r²SCAN predicts that Y₃Pt₃Ga₈ (space group C2/m, #12) has an average partial charge on yttrium by Bader partitioning of 1.71 e, an average partial charge on platinum by Bader partitioning of -1.60 e and an average partial charge on gallium by Bader partitioning of -0.04 e.